Calculated properties

DD-PBE0 on HSE06 geometries predicts that P on Si's site next to a vacancy of Si in 3C-SiC (F-43m) (3C polytype, charge -1, spin 1, about Cs symmetry, nucleus: Si with 4 C at 1.83 to 1.91 Å, 1.83 Å from the atom with the most spin, mean of 2 alike) (remark: the isotropic part lacks core polarization) has a Fermi-contact hyperfine coupling a for silicon-29 of 10.5 MHz and a ²⁹Si anisotropic hyperfine parameter b (with A∥ = a + 2b) of -0.40 MHz. r2SCAN on HSE06 geometries gives a pair made of a carbon atom occupying a silicon lattice site and a zirconium atom occupying a silicon lattice site (C_Si–Zr_Si) in alpha-quartz silicon(IV) oxide (charge +1, spin 1/2, about C1 symmetry, nucleus: Si with 4 O at 1.61 to 1.62 Å, 3.91 Å from the atom with the most spin) (remark: the isotropic part lacks core polarization) a Fermi-contact hyperfine coupling a for silicon-29 of 1.63 MHz and a ²⁹Si anisotropic hyperfine parameter b (with A∥ = a + 2b) of -0.24 MHz. PBEsol on HSE06 geometries predicts that a pair made of a substitutional gold atom and vanadium in an interstitial position in diamond cubic elemental silicon (charge +2, spin 1, about C2v symmetry, nucleus: Si with 4 Si at 2.35 to 2.42 Å and 1 V at 2.77 Å, 2.77 Å from the atom with the most spin, mean of 4 alike) (remark: the isotropic part lacks core polarization) has a Fermi-contact hyperfine coupling a for silicon-29 of -1.77 MHz and a ²⁹Si anisotropic hyperfine parameter b (with A∥ = a + 2b) of -3.77 MHz.